Calculated properties

crystal & symmetry & functional & atomic volume [Å^3/atom] \\
\hline
GeSi₂O₆ & C222 & PBEsol & 14.6 \\